Calculated properties

Task: estimate the r²SCAN result for Mo3Ru2Cu3 (space group Amm2) (remark: doubtful: it includes the strain energy of another functional's geometry).
Answer: heat of formation 0.28 eV/atom

Task: estimate the r²SCAN result for TiZr3 (space group Pmm2).
Answer: heat of formation 0.05 eV/atom

Task: estimate the rVV10 result for ReW2S5Te (space group No. 8).
Answer: heat of formation -0.55 eV/atom

Q: What does HSE06 give for Ba<sub>3</sub>Mg<sub>2</sub>As<sub>4</sub> (barium magnesium arsenide) (space group C2/m, No. 12)?
A: The heat of formation is -1.16 eV/atom.

Task: estimate the HSE06 result for BaSrAu2 (space group P4/mmm).
Answer: heat of formation -0.66 eV/atom

Task: estimate the RPA@r2SCAN result for ScLiGaAl intermetallic (space group Pmmm, No. 47).
Answer: heat of formation -0.39 eV/atom

Q: What does GGA-PBEsol give for Ti<sub>2</sub>FeIr<sub>2</sub>NiAl<sub>2</sub> (space group P-4m2, No. 115)?
A: The heat of formation is -0.81 eV/atom.

Q: What does SevenNet-0 (machine-learned potential) give for Hf<sub>2</sub>SnTiO<sub>8</sub> (hafnium tin titanium oxide) (space group Cmm2, No. 35)?
A: The heat of formation is -2.95 eV/atom.